First-principles data

PBE+D3(BJ) predicts that T′-phase lanthanum cuprate (remark: doubtful) has a density of states within about 0.2 eV of the Fermi energy of 0.132 states/eV per atom.
rev-vdW-DF2 predicts that rhombohedral Si₅Ge₄Sn [R3m, no. 160] (+1.6% equibiaxial strain in (0001)) has a density of states within about 0.2 eV of the Fermi energy of 0.052 states/eV per atom.
rSCAN predicts that rhombohedral bismuth (remark: doubtful: the k-mesh, or the interpolation on it, may be too coarse) has a density of states within about 0.2 eV of the Fermi energy of 0.043 states/eV per atom.
GGA-PBEsol predicts that PtPd5 [Pmmm] has a density of states within about 0.2 eV of the Fermi energy of 2.098 states/eV per atom.
GGA-PBE predicts that fcc iridium (-0.75% equibiaxial strain in (111)) has a density of states within about 0.2 eV of the Fermi energy of 0.931 states/eV per atom, a mean Fermi velocity ⟨v_F⟩ of 7.818 10⁵ m/s, an energy difference ΔE with respect to the unstrained lattice of 4.082 meV/atom and a mean in-plane stress (negative in compression) of -6.079 GPa.
r²SCAN predicts that tetragonal CuCoAl₂ [P4/mmm, no. 123] has a density of states within about 0.2 eV of the Fermi energy of 0.443 states/eV per atom and a mean Fermi velocity ⟨v_F⟩ of 4.454 10⁵ m/s.
GGA-PBEsol predicts that orthorhombic Al₄TeSeP₂ [Fmm2, no. 42] has a density of states within about 0.2 eV of the Fermi energy of 0.311 states/eV per atom.
SCAN predicts that cubic AgTe [F4̄3m, no. 216] has a density of states within about 0.2 eV of the Fermi energy of 0.858 states/eV per atom and a mean Fermi velocity ⟨v_F⟩ of 5.683 10⁵ m/s.
GGA-PBEsol gives orthorhombic Ta₂IrCo₅ [Amm2, no. 38] (-2.4% equibiaxial strain in (010)) a density of states within about 0.2 eV of the Fermi energy of 0.911 states/eV per atom, an energy difference ΔE with respect to the unstrained lattice of 23.76 meV/atom and a mean in-plane stress (negative in compression) of -12.87 GPa.
r²SCAN predicts that ZrNb2N3 [Immm] (+2.4% biaxial strain in the (100) plane) has a density of states within about 0.2 eV of the Fermi energy of 0.375 states/eV per atom.
r²SCAN predicts that trigonal Cd₂FeClBr₅ [P3m1, no. 156] has a density of states within about 0.2 eV of the Fermi energy of 0.366 states/eV per atom, a degree of spin polarisation around E_F of -100 % and a maximum local spin moment of 3.618 μ_B.
PBE+D3(BJ) predicts that rhombohedral BAlSb₂ [R3m, no. 160] (+1% equibiaxial strain in (0001)) (remark: doubtful: the average over energy may be far from the value at the Fermi level itself, and can even change the other way) has a density of states within about 0.2 eV of the Fermi energy of 0.044 states/eV per atom.
GGA-PBE predicts that rhombohedral NbBSi₂ [R3m, no. 160] has a density of states within about 0.2 eV of the Fermi energy of 0.417 states/eV per atom and a mean Fermi velocity ⟨v_F⟩ of 5.284 10⁵ m/s.
WC+SOC gives a two-dimensional structure of TiSnSSe₃ (+3% uniaxial strain along the shortest lattice vector, other dimensions fixed) a density of states within about 0.2 eV of the Fermi energy of 0.265 states/eV per atom.
GGA-PBE predicts that GeC [Pm] (+1% uniaxial strain along [100], other dimensions held) has a density of states within about 0.2 eV of the Fermi energy of 0.234 states/eV per atom.
r²SCAN gives MnSe [Fm-3m] (at 3 GPa) a density of states within about 0.2 eV of the Fermi energy of 0.147 states/eV per atom, a degree of spin polarisation around E_F of 26.38 % and a maximum local spin moment of 4.488 μ_B.
GGA-PBE predicts that tetragonal Ba₂GaFeO₄F₂ [I4/mmm, no. 139] (in the Ba₂ScGaO₄F₂ lattice) (remark: doubtful) has a density of states within about 0.2 eV of the Fermi energy of 0.269 states/eV per atom and a degree of spin polarisation around E_F of -62.03 %.
DFT-LDA predicts that Cd2SbCl [P3m1] has a density of states within about 0.2 eV of the Fermi energy of 0.234 states/eV per atom and a mean Fermi velocity ⟨v_F⟩ of 6.453 10⁵ m/s.
RPBE predicts that cubic ReRu [Pm3̄m, no. 221] has a density of states within about 0.2 eV of the Fermi energy of 1.621 states/eV per atom, a mean Fermi velocity ⟨v_F⟩ of 4.239 10⁵ m/s, a degree of spin polarisation around E_F of 7.14 % and a maximum local spin moment of 0.412 μ_B.
rev-vdW-DF2 gives rhombohedral NbTaCSi [R3m, no. 160] a density of states within about 0.2 eV of the Fermi energy of 0.675 states/eV per atom and a mean Fermi velocity ⟨v_F⟩ of 4.941 10⁵ m/s.
DFT-LDA predicts that monoclinic Bi₂Sb₂As₃Br₃ [Cm, no. 8] (under uniaxial strain of -3.6% in the [010] direction) has a density of states within about 0.2 eV of the Fermi energy of 0.263 states/eV per atom.
LAK gives hexagonal TaWSe₄ [P6̄m2, no. 187] a density of states within about 0.2 eV of the Fermi energy of 0.397 states/eV per atom.
GGA-PBEsol predicts that Hf4CN3 [Pm-3m] has a density of states within about 0.2 eV of the Fermi energy of 0.265 states/eV per atom.
LAK gives hexagonal NbWS₄ [P6̄m2, no. 187] ((0001) biaxial strain, ε_∥ = +1%, ε_⊥ = 0) a density of states within about 0.2 eV of the Fermi energy of 0.434 states/eV per atom.
PBE+D3(BJ) gives Be2BiBr [P3m1] (on the lattice of Be2BiI) a density of states within about 0.2 eV of the Fermi energy of 0.142 states/eV per atom.
optB88-vdW predicts that PdHg2Zn [Pmm2] (+3% biaxial strain in the (001) plane, other dimensions held) has a density of states within about 0.2 eV of the Fermi energy of 0.385 states/eV per atom and a mean in-plane stress (negative in compression) of 3.767 GPa.
GGA-PBE predicts that BaRhAgAs2 [I-4m2] (+3% biaxial strain in the (001) plane, other dimensions held) has a density of states within about 0.2 eV of the Fermi energy of 0.693 states/eV per atom, an energy difference ΔE with respect to the unstrained lattice of 15.62 meV/atom and a mean in-plane stress (negative in compression) of 3.561 GPa.
GGA-PBEsol predicts that orthorhombic copper(II) sulfide (CuS) [Cccm, no. 66] has a density of states within about 0.2 eV of the Fermi energy of 0.381 states/eV per atom, a mean Fermi velocity ⟨v_F⟩ of 6.394 10⁵ m/s and an energy per atom referenced to the P42/mmc structure of 0.10 meV/atom.
AM05 gives orthorhombic HfVO₄ [Cmmm, no. 65] ((001) biaxial strain, ε_∥ = +3%, ε_⊥ = 0) a density of states within about 0.2 eV of the Fermi energy of 0.650 states/eV per atom, a degree of spin polarisation around E_F of 100 % and a maximum local spin moment of 1.026 μ_B.
rev-vdW-DF2 predicts that trigonal SnGe₂Si₅ [P3m1, no. 156] has a density of states within about 0.2 eV of the Fermi energy of 0.122 states/eV per atom.
revPBE+D3(BJ) predicts that trigonal Sn₂S₂SeTe [P3m1, no. 156] has a density of states within about 0.2 eV of the Fermi energy of 0.237 states/eV per atom.
vdW-DF-cx gives orthorhombic TaRuIrCo [Pmmm, no. 47] (pressure: 7.5 GPa) a density of states within about 0.2 eV of the Fermi energy of 0.816 states/eV per atom and a mean Fermi velocity ⟨v_F⟩ of 4.112 10⁵ m/s.